Calculated properties

Q: What does RPBE//rev-vdW-DF2 give for adsorbed CH₃C(CH₂)CH₂ → adsorbed CH₃C(CH)CH₂ + adsorbed H on η2-CuAl(001) with Al/Cu termination, lattice axes labelled so that b < c < a (remark: not checked against measurements)?
A: The reaction energy at infinite separation of the adsorbed species is 0.46 eV.

Q: What does r²SCAN+rVV10//rev-vdW-DF2 give for the reaction SiHCl3* → SiHCl2* + Cl* on Si-terminated PtSi(011) (axes b < a < c) precovered with 6.3 Cl per nm² (1.58 nm² cell) (remark: not checked against measurements; the layer rearranges into a higher form than its reference, and a lower one may exist)?
A: The reaction energy at infinite separation of the adsorbed species is 0.86 eV.

Q: What does r²SCAN+rVV10//rev-vdW-DF2 give for the reaction CCHCHCO* → CCHCHC* + O* on Ir(100) (remark: not checked against measurements)?
A: The reaction energy at infinite separation of the adsorbed species is -0.03 eV.

Task: estimate the rev-vdW-DF2//r²SCAN+rVV10 result for the etch step *OH + *OH → *O + H2O(g) (H2O forming from OH and a neighbouring OH; once the site has reacted with 2 HCl) on clean (110) surface of IrO₂ (surface unit cell of 1.20 nm²) (remark: not checked against measurements; other bonds change too; the initial surface may have a lower form).
Answer: reaction energy (to separated products), optimal site found 2.33 eV

Task: estimate the rev-vdW-DF2 result for the surface reaction CH₃CH₂CH₂_ads → CH₃CH₂CH_ads + H_ads on single-crystal Rh(100) (remark: not checked against measurements).
Answer: reaction energy at infinite separation of the adsorbed species -0.34 eV

Task: estimate the r²SCAN+rVV10//rev-vdW-DF2 result for the reaction Al(Me-amd)I* → Al(Me-amd)* + I* on Al-terminated NiAl(100) (Me-amd: N,N'-dimethylacetamidinate) (remark: this method puts whole depositions too far uphill).
Answer: reaction energy at infinite separation of the adsorbed species -0.21 eV

Q: What does rev-vdW-DF2 give for the reaction cyclo[CCCHCHCH]* → CCHCHCHC* on Al/Cu-terminated θ-CuAl2(101) (remark: not checked against measurements)?
A: The reaction energy at infinite separation of the adsorbed species is 0.78 eV.

Q: What does r²SCAN on r²SCAN+rVV10 geometries give for the reaction Si-CH3 + HBr → Si-Br + CH4 of one molecule with one Si-CH3 bond in amorphous porous organosilicate (SiCOH) with a 2:3 molar ratio of methyl groups to silicon (Si₂₇C₁₈O₄₅H₅₄ structural model) (one representative site, d(Si–C) = 1.84 Å, attacked Si bound to 3 O + 1 C, leaving C to 3 H + 1 Si, ∠Si–C–X = 110°, 110°, 112°) (remark: the same calculation in r2SCAN+rVV10 missed its lab check on reaction energies; the glass is a bond-switching model)?
A: The overall reaction energy from the separated molecule and glass to the reacted glass and gaseous by-product (negative if exothermic) is -0.95 eV.

Task: estimate the RPBE//r²SCAN+rVV10 result for the reaction F* + SiF3* → SiF4 (ligand's removal by a reducing agent's fragment; following SiF4 → SiF3* + F*; the grafted Si is bonded to two Cu of the surface) on pristine Cu(111) surface (surface cell area 0.88 nm²) (remark: not checked against measurements).
Answer: net reaction energy to the desorbed, separated products -1.56 eV and ΔE_rxn (adsorbed products, before desorption) 0.10 eV

Q: What does RPBE//rev-vdW-DF2 give for the reaction Si₃H₈* → SiH₃SiH₂* + SiH₃* on Si-terminated TaSi₂(101̄2) precovered with 3.9 N(CH₃)₂ per nm² (1.53 nm² surface supercell) (remark: not checked against measurements; an adsorbed state may be short-lived; it may split as it lands; the surface itself rearranges; the layer rearranges into a higher form than its reference, and a lower one may exist)?
A: The reaction energy at infinite separation of the adsorbed species is 0.05 eV.

Q: What does HSE06-D3(BJ)//r²SCAN+rVV10 with a ωB97M-V cluster correction give for the etch step (*Si)(*SiF)SiF2 + F(g) → (*SiF)SiF3 + *Si• (F• breaking the Si-Si back bond; once the site has reacted with 1 F2) on Si(110), with one F on each top Si atom (1.25 nm² cell) (remark: not checked against measurements)?
A: The product energy relative to the separated reactants is -4.12 eV.

Task: estimate the optB88-vdW//rev-vdW-DF2 result for the bond-breaking step HCHO* → HCO* + hydrogen adatom on molybdenum (110) with a preadsorbed CH₂CHCHCH₂ density of 1.8 nm⁻² (1.12 nm² surface supercell) (remark: not checked against measurements; the layer has a lower arrangement that the search missed).
Answer: reaction energy at infinite separation of the adsorbed species -0.50 eV

Q: What does rev-vdW-DF2 on r²SCAN+rVV10 geometries give for the reaction Si-O + CH3OH → Si-OCH3 + H-O of one molecule with one Si-O bond in amorphous HfSiO4 (at one 1.6 Å bond picked for a low transition state, with the attacked Si bonded to 4 O, and the leaving O to 2 Si at an angle of 130° to the bond) (remark: the same calculation in r2SCAN+rVV10 missed its lab check on reaction energies; a learned potential made the glass; the search is unsure in glasses with a metal; the molecule splits at another bond first; the attacked bond doesn't fully break)?
A: The energy of reaction from the separated gas molecule and glass, negative when energetically favored is -0.54 eV.

Q: What does r²SCAN+rVV10//rev-vdW-DF2 give for NiCl₂* → NiCl* + Cl* on the Ni-terminated δ-Ni₂Si(100) surface (b < a < c setting) with 13.4 Si/nm² preadsorbed (1.05 nm² surface supercell) (remark: this method puts whole depositions too far uphill; the surface itself rearranges; it may split as it lands)?
A: The reaction energy at infinite separation of the adsorbed species is -0.78 eV.

Q: What does rev-vdW-DF2 give for conversion of the ring species cyclo[CH(CH₂CH₃)CH₂CH₂CH₂CH₂]* to cyclo[C(CH₂CH₃)CH₂CH₂CH₂CH₂]* with release of H* onto Co/Si-terminated CoSi₂(110) (remark: not checked against measurements)?
A: The reaction energy at infinite separation of the adsorbed species is 0.40 eV.

Task: estimate the optB88-vdW//rev-vdW-DF2 result for the elementary step *SiH₂F₂ → *SiH₂F + *F on the Ni/Si-terminated (010) facet of NiSi in the cell setting with b < a < c (remark: not checked against measurements; a bond is so stretched that an adsorbate may be little more than its pieces).
Answer: reaction energy at infinite separation of the adsorbed species -0.38 eV